La3CuSnSe7 [P63] by r2SCAN and r2SCAN+rVV10 -> high-frequency relative permittivity 8.10, ionic part of the relative permittivity 8.65, refractive index n 2.85, double refraction 0.032, sub-bandgap reflectance 0.230, electronic polarisability 52.7 Å³ per formula unit